Computed values

compound  space group  system  functional  remark  reduction in lattice thermal conductivity at 300 K [%]  defect contribution to the thermal resistivity at 300 K [m K/kW]
zinc-blende InAs  F-43m  Au on In's site, neutral, 2 unpaired electrons, 1e20 defects/cm³  r2SCAN + T-matrix and Boltzmann transport  this method missed its lab check; leaves out scattering by the defect's spin or reorientation; the host's gap nearly or wholly closes in this functional; sensitive to a small gap between the defect's levels  62  68
monoclinic hafnium oxide  -  Cr on the Hf site, charge state -1, 3 unpaired electrons, free-carrier scattering neglected, defect concentration 1 × 10²⁰ cm⁻³, directionally averaged  r2SCAN + T-matrix and Boltzmann transport  this method missed its lab check on dopants that give free carriers; the defect's scattering is probably a little low; leaves out scattering by the defect's spin or reorientation; the host's anharmonic force constants fit less well than usual  9.2  7.8
4H-silicon carbide  -  Rh on the C site, 4H phase, Rh displaced from the quasi-cubic C site on relaxation, -1 charge state, 1×10²⁰ defects per cm³, without phonon-electron scattering, isotropic average  HSE06 (partly with r2SCAN force constants) + T-matrix and Boltzmann transport  the same calculation in r2SCAN missed its lab check on dopants that give free carriers; the defect's scattering is probably a little low; from a small supercell, whose images affect the defect strongly  69  4.6
cubic boron arsenide  No. 216  Mo interstitial defect, with 1 × 10²⁰ cm⁻³ of charge-neutral defects  PBEsol (partly with r2SCAN force constants) + T-matrix and Boltzmann transport  the same calculation in r2SCAN missed its lab check; from a small supercell, whose images affect the defect strongly; the force constants are rough  93  10